Simulation summary

* AgInGa2 [Pmm2]: r2SCAN (remark: doubtful) density of states within about 0.2 eV of the Fermi level 0.393 states/eV per atom, mean Fermi velocity 9.497 10⁵ m/s
* SrCu2Al9 [P6/mmm, #191]: WC density of states within about 0.4 eV of the Fermi level 0.407 states/eV per atom
* ordered Hg0.5Zn0.5Se0.75Te0.25 [Cm, #8], biaxially strained by +2.4% in the (001) plane: r2SCAN lattice constant a 14.51 Å, lattice constant b 4.367 Å, lattice constant c 7.209 Å, density 6.664 g/cm³, mean distance to the nearest neighbour 2.545 Å, shortest distance from Se to its first shell of neighbours 2.451 Å
* Sc4InGaN2 [P-6m2]: optB86b-vdW density of states within about 0.2 eV of the Fermi level 0.531 states/eV per atom
* CdGdPtGe2 [F222, #22]: PBEsol density of states within about 0.4 eV of the Fermi level 0.686 states/eV per atom, spin polarisation near the Fermi level -65.17 %, largest spin moment on one atom 6.965 μB
* Ir2PdCd3 [Cmmm, #65]: PBEsol (remark: without LO-TO splitting) highest zone-center phonon 198 cm-1
* Ca2La2Rh [P4/mmm, #123]: HSE06 (remark: doubtful: it includes the strain energy of another functional's geometry) formation energy -0.38 eV/atom
* YAu4Ag2 [I4/mmm]: PBEsol bulk modulus 129 GPa
* Ag3Co [I4/mmm, #139]: PBEsol+SOC (remark: not the ground state) magnetic moment 0.42 μB/atom
* Y2O2Se [P-3m1, #164], biaxially strained by +1.2% in the (0001) plane: PET-OMat-S (machine-learned potential) energy relative to the unstrained cell 3.136 meV/atom, mean in-plane stress, positive in tension 2.325 GPa
* GaBNP [P3m1, #156], -4.5% biaxial strain in (10-10), no Poisson relaxation: vdW-DF-cx computed smallest direct gap 0.595 eV
* gamma-Si3N4 [Fd-3m], +5.4% shear strain between [001] and [110]: r2SCAN energy relative to the unstrained cell 26.96 meV/atom, shear stress 19.36 GPa
* AlB3N4 [P-43m], -1.5% uniaxial strain along [110]: DD-RSH-CAM computed smallest direct gap 5.684 eV
* IrGaS [Pmn2_1, #31]: PBEsol bulk modulus 153 GPa
* HgZn2SeTe2 [P3m1, #156]: PBEsol volume 28.1 Å³/atom
* Sc2InAl2N5 [R-3m], at 4 GPa: PET-OMAD-S (machine-learned potential) mean lattice thermal conductivity at 300 K 13.37 W/(m K), lattice thermal conductivity across the c axis at 300 K 15.13 W/(m K), lattice thermal conductivity along the c axis at 300 K 9.847 W/(m K), mean lattice thermal conductivity at 300 K with a single isotope of each element 13.38 W/(m K)
* ordered TaW0.5Mo0.5C2 [Amm2, #38]: PBEsol+DMFT computed band gap 0.00 eV
* RuGe2 [I4/mcm, #140]: SevenNet-l3i5 (machine-learned potential) volume 15.8 Å³/atom
* ordered BCl1.5I1.5 [Pm, #6], pressure: 3 GPa: HSE06+D3 lattice constant a 6.189 Å, lattice constant b 6.442 Å, lattice constant c 6.297 Å, density 3.822 g/cm³, mean distance to the nearest neighbour 1.864 Å, shortest distance from Cl to its first shell of neighbours 1.718 Å
* Cu2CdGeS2Te2 [C2, #5]: r²SCAN+D3(BJ) (remark: doubtful: it includes the strain energy of another functional's geometry) formation energy -0.35 eV/atom
* ordered Hf0.5Zr0.5TaGe [I4mm, #107]: MS0 density of states within about 0.2 eV of the Fermi level 0.447 states/eV per atom
* Hf2Pd3Ag [P4mm], +1% uniaxial strain along [001], other dimensions held: r2SCAN lowest optical phonon at the zone centre (negative if imaginary) 75.88 cm⁻¹
* Ba2CuZnAl2 [P-6m2]: PBEsol (remark: doubtful) Drude plasma energy (along c) 2.702 eV, resistivity times mean free path, ρλ (along c) 19.88 10⁻¹⁶ Ω m²
* Sr3Ga2Se6 [I4/mmm]: HSE06 formation energy -1.36 eV/atom